GeSe2 (Fdd2, no. 43) / HSE06 / calculated lowest direct bandgap 2.585 eV; vs experiment: GeSe2 (P21/c): band gap 2.5 eV (crystalline)
SbBN2 (P-3m1), +4.5% uniaxial strain along [0001] / rev-vdW-DF2 / calculated lowest direct bandgap 2.178 eV
HfZrO4 (I41/a, no. 88) / PBE / calculated lowest direct bandgap 4.389 eV
GeSiO4 (Pmn21, no. 31), ε_biax = +1.6% in the (001) plane / PBE / calculated lowest direct bandgap 2.506 eV